Simulation summary

Mg6SiO8 (Fm-3m), neutral Mg vacancy, 60-atom cell, chemical potentials of the pure elements by r2SCAN+rVV10 (remark: doubtful: it includes the strain energy of another functional's geometry) => formation energy 9.4 eV
Nb2Pt2S4TeSe3 (P1) by rev-vdW-DF2 (remark: doubtful: it relaxed to a cell whose proportions differ from the given one's by over 8%) => volume 21 Å³ per atom